DFT results

1. La6AuAg2(10-11) surface (space group P-3m1, #164), d_slab = 8.5 Å: LDA density of states within about 0.2 eV of the Fermi level 1.394 states/eV per atom
2. Ta5W4Zn, film, in (101) orientation,, approximately 13 Å thick, {510} in cubic notation: HSE06 density of states within about 0.2 eV of the Fermi level 0.489 states/eV per atom
3. Co2PtNi8(100) surface (space group C2/m, #12), d_slab = 12.3 Å: HISS (remark: doubtful: the cells may be in different spin or electronic states, so their differences needn't come from the stated change) density of states within about 0.2 eV of the Fermi level 0.165 states/eV per atom, spin polarisation near the Fermi level 27.33 %, largest spin moment on one atom 2.299 μB
4. TaNi4Ga(100) surface (space group C2/m, #12), d_slab = 4.2 Å: PBEsol density of states within about 0.2 eV of the Fermi level 0.641 states/eV per atom
5. MoNiAu2 (space group P4mm): HSE12 density of states within about 0.2 eV of the Fermi level 0.515 states/eV per atom, mean Fermi velocity 5.385 10⁵ m/s
6. BaPd2Ga(11-20) surface (space group R-3m, #166), d_slab = 6.6 Å: HSEsol+SOC density of states within about 0.2 eV of the Fermi level 0.392 states/eV per atom
7. Ca2CuO2Cl2 (space group I4/mmm), (100) surface, 3.8 Å film: HSEsol density of states within about 0.2 eV of the Fermi level 0.121 states/eV per atom
8. CaZnIn4(110) surface (space group Cmcm, #63), d_slab = 4.3 Å: r2SCAN density of states within about 0.2 eV of the Fermi level 0.428 states/eV per atom
9. ZrCuGe(001) surface (space group P4/nmm, #129), d_slab = 20.0 Å: HSE06 density of states within about 0.2 eV of the Fermi level 0.332 states/eV per atom
10. SrMgPd(100) surface (space group Pnma, #62), d_slab = 15.0 Å: HSE06 (remark: doubtful) density of states within about 0.2 eV of the Fermi level 0.436 states/eV per atom
11. MnPdNiGa(100) surface (space group I-4m2, #119), d_slab = 9.5 Å: r2SCAN+rVV10 density of states within about 0.2 eV of the Fermi level 0.534 states/eV per atom, spin polarisation near the Fermi level -15.89 %, largest spin moment on one atom 4.358 μB
12. TiTa6W5(001) surface (space group Immm, #71), d_slab = 20.5 Å: HISS density of states within about 0.2 eV of the Fermi level 0.657 states/eV per atom
13. SrRh2Sn2 (space group I4/mmm): MS-PBEl density of states within about 0.2 eV of the Fermi level 0.368 states/eV per atom
14. Mg2Hf2Ti (space group I4/mmm), (110) surface, 8.5 Å film: PBEsol density of states within about 0.2 eV of the Fermi level 1.092 states/eV per atom
15. NiSb2(001) surface (space group Pa-3, #205), d_slab = 9.3 Å: HSE12s density of states within about 0.2 eV of the Fermi level 0.271 states/eV per atom
16. TaRhAl2 (space group P4/mmm), (110) surface, 12.4 Å film: HSE06 (remark: doubtful) density of states within about 0.2 eV of the Fermi level 0.366 states/eV per atom
17. ordered ScSe0.5S0.5(11-20) surface (space group R3m, #160), d_slab = 9.1 Å: r2SCAN+rVV10 density of states within about 0.2 eV of the Fermi level 0.593 states/eV per atom
18. H2V2O5 (space group C2/m), (100) surface, 11.9 Å film: PBEsol density of states within about 0.2 eV of the Fermi level 0.359 states/eV per atom, spin polarisation near the Fermi level 98.09 %, largest spin moment on one atom 0.981 μB
19. CaMgAl (space group P-62m, #189): SG4 (remark: doubtful) density of states within about 0.2 eV of the Fermi level 0.569 states/eV per atom
20. GaB2As2Sb (space group Imm2): PBEsol density of states within about 0.2 eV of the Fermi level 0.189 states/eV per atom
21. XA-type Fe2CoSi(110) surface, d_slab = 3.9 Å: optB88-vdW density of states within about 0.2 eV of the Fermi level 0.989 states/eV per atom, spin polarisation near the Fermi level -31.08 %, largest spin moment on one atom 2.614 μB
22. Mg4NbPd5(101) surface (space group P4/mmm, #123), d_slab = 8.7 Å: PBEsol density of states within about 0.2 eV of the Fermi level 0.484 states/eV per atom
23. Sc3Rh(010) surface (space group Pnma, #62), d_slab = 4.2 Å: HSE12s density of states within about 0.2 eV of the Fermi level 0.710 states/eV per atom
24. Pt2AuZn6 (space group C2/m, #12): r2SCAN density of states within about 0.2 eV of the Fermi level 0.247 states/eV per atom